Computed values

[PBEsol] polar Pca2₁ phase of HfO2 with 6.25 cat.% Lu and compensating vacancies on 1.56% of O sites, film orientation (111), biaxial strain +2%, alloy model: one Hf30Lu2O63 SQS, domain state: single, tensor axes: 1 = long axis, 3 = P direction from the fluorite reference (remark: not checked against measurements): clamped-film piezoelectric coefficient d33,f along the film normal = 0.27 pm/V